Computed values

## gas-phase reaction of Ru(C6H6) with SiH2Cl2 giving the oxidative-addition product RuH(SiHCl2)(C6H6)
ωB97X-D3(BJ) results
d(Si–H) of the reacting bond in the second reactant: 1.47 Å
BO_Mayer(Si–H) of the reacting bond in reactant 2: 0.94
Hirshfeld partial charge on the Si atom of the second reactant: 0.35 e

## the first transition state in the aqueous cleavage of the Si-H bond of Si(BH3⁻)(SiH3)(OH)-H (a cluster model of silicon with boron) by HF, 3 further explicit waters, etchant at 1 mol/L, associative path; at this point: Si-F forms and H transfer
B3LYP-D4/C-PCM results
Si(central)–H(leaving) bond length: 1.549 Å
imaginary-mode frequency ν_i (magnitude): 78 cm⁻¹
silicon–fluorine separation along the forming bond: 1.999 Å
angle between the incoming and leaving groups at the reaction center: 157 °

## second intermediate in the aqueous cleavage of the Si-H bond of Si(GeH3)F2-H (a cluster model of SiGe) by F⁻, 3 further explicit waters, etchant at 1 mol/L, associative path; at this point: adduct
B3LYP-D4/C-PCM results
Si(central)–H(leaving) bond length: 1.479 Å
internuclear separation R(Si–O) of the new bond: 1.898 Å
angle of the new bond relative to the bond to the leaving group: 86 °

## gas-phase reaction SiH(CH3)3 + N2H4 → Si(CH3)3(NHNH2) + H2
ωB97X-D3(BJ) results
first reactant's reacting Si–H bond length: 1.49 Å
BO_Mayer(Si–H) of the reacting bond in reactant 1: 0.94
q(Si) (Hirshfeld, reactant 1): 0.36 e
d(H–N) of the reacting bond in the second reactant: 1.02 Å
BO_Mayer(H–N) of the reacting bond in reactant 2: 0.99

## gas-phase ligand exchange between SiCl(CH3)3 and AlH3 to form SiH(CH3)3 and AlH2Cl
ωB97X-D3(BJ) results
Si-H bond length in the first product (bond formed by the reaction): 1.49 Å
Mayer bond order of the first product's new silicon–hydrogen bond: 0.94
Hirshfeld charge of Si in the first product: 0.36 e
interatomic distance R(Al-Cl) of the newly created bond in the second product: 2.10 Å
Mayer bond order (MBO) of the newly formed Al–Cl bond in the second product: 1.18
q_Hirshfeld(Al) in product 2: 0.52 e

## gas-phase reaction of NiCl2 with SiH4 giving the oxidative-addition product NiH(SiH3)Cl2
ωB97X-D3(BJ) results
remark: spin-contaminated; a species has a lower, rearranged form; a species is a high-lying singlet, not what would really form
interatomic distance of the former Si–H bond in the product: 3.98 Å
Mayer bond order between the formerly bonded Si and H atoms in the product: 0.05
length of the newly formed Ni–Si bond in the product: 2.41 Å
Mayer bond order of the new Ni-Si bond in the product: 0.52
length of the newly formed Ni–H bond in the product: 1.57 Å
Mayer bond order of the new Ni-H bond in the product: 0.56

## gaseous SiHEt2, name: diethylhydridosilicon
ωB97X-D3(BJ) results
Si(center)–H(ligand) distance: 1.499 Å
Si(center)–C(ligand) distance: 1.885 Å
C-Si-C bond angle: 111 °
C–Si–H angle: 110 °

## intermediate in the aqueous cleavage of the Si-H bond of Si(SiH3)3-H (a cluster model of silicon) by water (helped by HF), 3 further explicit waters, etchant at 1 mol/L, associative path; at this point: adduct
B3LYP-D4/C-PCM results
Si(central)–H(leaving) bond length: 1.676 Å
internuclear separation R(Si–O) of the new bond: 1.866 Å
angle of the new bond relative to the bond to the leaving group: 177 °

## activated complex through which IrH(CO)4 and SiH2Cl2 exchange ligands in the gas phase to form IrCl(CO)4 and SiH3Cl, singlet path
ωB97X-D3(BJ) results
interatomic distance R(Si-H) of the incipient bond: 1.49 Å
Si–H Mayer bond order (forming bond): 0.85

## the first intermediate in the aqueous cleavage of the Si-H bond of SiHF2-H by OH⁻, 3 further explicit waters, etchant at 1 mol/L, associative path; at this point: adduct
B3LYP-D4/C-PCM results
Si(central)–H(leaving) bond length: 1.485 Å
internuclear separation R(Si–O) of the new bond: 1.696 Å
angle of the new bond relative to the bond to the leaving group: 119 °

## abstraction reaction SiH4 + OH → SiH3 + H2O in the gas phase
ωB97X-D3(BJ) results
first reactant's reacting Si–H bond length: 1.48 Å
BO_Mayer(Si–H) of the reacting bond in reactant 1: 0.96
q(Si) (Hirshfeld, reactant 1): 0.29 e

## homogeneous gas reaction SiH4 + H → SiH3 + H2 (abstraction by H)
ωB97X-D3(BJ) results
first reactant's reacting Si–H bond length: 1.48 Å
BO_Mayer(Si–H) of the reacting bond in reactant 1: 0.96
q(Si) (Hirshfeld, reactant 1): 0.29 e